(101)-oriented α-cristobalite SiO2 with 2.4 O–TMS and 2.4 OH surface groups per 100 Å², band of the antisymmetric deformation of CH3 bonded to Si (24 modes per cell), 1.6 nm² surface cell | r2SCAN+rVV10 (remark: not checked against measurements; one of several forms of this termination) | integrated IR absorption intensity per cell, polarised along the surface normal 17 km/mol
ferroelectric orthorhombic hafnium(IV) oxide, Ti(i) diffusion, path: the lowest for long-range travel along one line, charge +4 | r2SCAN (remark: not checked against measurements) | diffusion energy barrier 2.63 eV | activation volume for migration (positive when the barrier increases with pressure) -3.6 Å3 | dE_m/dε for in-plane biaxial strain, (001) plane (ε > 0 in tension) 110 meV/% | change in migration barrier per unit tensile strain, uniaxial stress along [100] 71 meV/%
S(O)H2⁺ formation from gas-phase SO2H2 (e⁻ + SO2H2 → S(O)H2⁺ + O + 2e⁻) | ωB97M-V//ωB97X-D3(BJ) (remark: not checked against measurements) | thermodynamic energy threshold E_thr at 0 K 14.27 eV
CHCHC(ads) → CHC(ads) + CH(ads) on mixed-terminated (N/Ti) TiN(100) | harmonic transition-state theory on r2SCAN+rVV10//rev-vdW-DF2 (remark: the same calculation in rev-vdW-DF2 missed its lab check on barriers) | log10 of the forward rate coefficient in s⁻¹ at 200 °C -6.5 | log10 of the forward rate coefficient in s⁻¹ at 300 °C -3.1 | log10 of the forward rate coefficient in s⁻¹ at 400 °C -0.8 | log10 of the reverse rate coefficient in s⁻¹ per surface site at 300 °C, for unit coverages of the reacting species 5.6
F⁻-mediated Si–Si scission of SiH(GeH3)(SiH3)-SiH3 (a cluster representing SiGe) in aqueous medium, with 3 extra explicit water molecules and 1 M etchant, via an associative route | PBE0-D3(BJ)/SMD//B3LYP-D4 (remark: this method missed its lab check; no saddle was found, so a constrained structure stands in for it) | Gibbs energy change from the separated reactants to transition state 2 (Si–Si bond scission) at 25 °C 115.8 kJ/mol
amorphous InGaZnO4 (cooled at 270 K/ps), Ga atom (with a share of the trapped electrons; neighbours O at 1.83, 1.86 and 1.89 Å; nearest metal In at 2.63 Å; 3.99 Å from the defect) at interstitial H (charge -1; as a hydroxyl; nearest metals Ga at 2.2 Å, Ga at 2.3 Å, Ga at 2.6 Å, Zn at 2.7 Å and Ga at 2.8 Å) | r2SCAN (remark: a learned potential made the glass; metals trap two of the electrons, and in HSE06 such forms are almost never as stable as charge +1; includes a lasting rearrangement of the glass) | s-electron gain inside the atomic sphere vs. the same atom with no defect 0.06
F_O defect in a-In-Ga-Zn-O with a cation ratio of In:Ga:Zn = 2:1:3, E_F at the CBM, chemical potentials referenced to ½F2 and ½O2 | HSE06 (relaxed in HSE06) (remark: a learned potential made the glass; not checked against measurements; some of its traps are shallow in r2SCAN, and may ionise in a larger cell) | σ(E_f) over sites, q = -1 0.42 eV
wurtzite gallium mononitride, Si incorporated on the N sublattice, overall spin moment 2 μB when the defect charge is +1, 1 μB when it is 0 | DD-r2SCAN (remark: one charge is never the lowest (negative U); the same atoms are lower as another defect) | transition level ε(+1/0) measured from the VBM 1.41 eV | transition level ε(+1/0) measured down from the CBM 2.28 eV; vs lab value: GaN (P63mc): defect level below the conduction band = 17 meV (for Si, donor, activation energy), defect level below the conduction band = 30 meV (for Si, donor, Hall effect and photoluminescence)
amorphous In-Ga-Zn oxide (In:Ga:Zn = 2:1:2), O atom (neighbours Ga at 1.86 Å (which has 5 O), Ga at 1.91 Å (5 O), In at 2.15 Å (5 O)), defect-free, quenched sample 1, 1 eV broadening, energy scale calibrated to ZnO's measured peak | LAK with a full core hole on r2SCAN geometries (remark: such values missed their lab check; a learned potential made the glass) | E_onset (O K-edge, σ = 0.25 Mb) 532.21 eV | center of mass of the O K-edge XAS spectrum between 528 and 548 eV 538.95 eV | photon energy of the 1st of 3 absorption maxima at the oxygen K edge 534.6 eV | energy of the 2nd of 3 peaks in the O K-edge XANES 538.1 eV | photon energy at the 3rd of 3 O K-edge absorption maxima 541.8 eV
2×1-reconstructed (100) face of silicon with each row consisting of identically oriented NH2–Si–Si–H dimers, band of the antisymmetric C-H stretch of CH3 bonded to Si (6 modes per cell) at the reacting site after the step N-H* + SiMe3(NMe2) → N-SiMe3* + HNMe2, 1.2 nm² surface cell | PBEsol (remark: not checked against measurements; the product may have lower forms; rough, from few k-points) | in-plane IR intensity per cell (x + y) 39 km/mol
bare Ru(0001), reaction Ru(EtCp)(dmpd) → C14H19Ru* + H* (by C-H scission; Ru(EtCp)(dmpd) = (2,4-dimethylpentadienyl)(ethylcyclopentadienyl)ruthenium) at a full inhibitor layer of (dimethylamino)trimethylsilane (bound by SiMe3(NMe2) → SiC5H14N* + ½ H2; 1.9 per nm²), 1.57 nm² cell, gas at 10 Pa | transition-state theory on optB88-vdW//r2SCAN+rVV10 (remark: not checked against measurements; assumes that the H is carried off; the inhibitors move aside, over an unknown barrier; with estimated vibrations) | base-10 logarithm of the per-site net rate in s⁻¹ at 150 °C, assuming no competing reactions -3.6 | base-10 logarithm of the per-site net rate in s⁻¹ at 250 °C, assuming no competing reactions -3.2 | base-10 logarithm of the per-site net rate in s⁻¹ at 350 °C, assuming no competing reactions -2.8
scandium trialuminide (Pm-3m, #221), freestanding 1.18 nm thick membrane with (111) surface orientation, made, 5-atomic-layer slab, ordered Cl adsorption on the top side at 3.5 × 10¹⁴ atoms/cm², conduction along [10-1] at 300 K, site-projected within atomic spheres | r2SCAN | G_ads/G_total (ballistic, adsorbed Cl) 1.8 % | layer-resolved ballistic conductance fraction (layer 1 from the top, mixed Al–Sc plane) 22.3 % | layer-resolved ballistic conductance fraction (layer 2 from the top, mixed Al–Sc plane) 17.1 % | layer-resolved ballistic conductance fraction (layer 3 from the top, mixed Al–Sc plane) 15.6 % | layer-resolved ballistic conductance fraction (layer 4 from the top, mixed Al–Sc plane) 20.1 % | layer-resolved ballistic conductance fraction (layer 5 from the top, mixed Al–Sc plane) 23.1 %
2D SnSe (monolayer, SnS prototype), at +4% strain along the zigzag axis with the other axis held, uniform polarization reversal at fixed lattice | HSE06 on r2SCAN+rVV10 geometries (remark: not checked against measurements; not at this method's own saddle) | ferroelectric switching barrier 41.58 meV per 4-atom cell
uncovered (110) face of tungsten, C atom (in C8H10O2Ru; bonded to O and Ru, and to 2 W of the surface) of the adsorbed product of the step Ru(dmbd)(CO)3 → Ru(dmbd)(CO)2* + CO* (dmbd = 2,3-dimethylbutadiene), surface coverage 0.88 nm⁻² | PBEsol ΔSCF on r2SCAN+rVV10 geometries (remark: not checked against measurements; the product may have lower forms) | C 1s CLS with the bare-surface work function added, vs. gaseous Ru(dmbd)(CO)3 (C site bonded to O and Ru) -2.91 eV
beta′-AgZn (Pm-3m, #221), r2SCAN-optimized geometry | r2SCAN + Boltzmann transport with a constant mean free path (remark: not checked against measurements) | three-axis average of the transverse orbital MR at a field-mean free path product of 100 T nm 0.61 % | three-axis average of the transverse orbital MR at a field-mean free path product of 1000 T nm 16 % | three-axis-averaged longitudinal orbital magnetoresistance at Bλ = 100 T·nm 0.16 % | three-axis-averaged longitudinal orbital magnetoresistance at Bλ = 1000 T·nm 6.2 %
single Ni atom on a free-standing 1H-MoS2 sheet one layer thick, with one S vacancy on its upper face, stretched 4% biaxially | rev-vdW-DF2 on r2SCAN+rVV10 geometries (remark: not checked against measurements; assumes that the spin changes freely) | ΔE‡ for downward passage through the sheet, relative to the landing site on the upper face 2.54 eV | penetration barrier from below, relative to the landing site 1.51 eV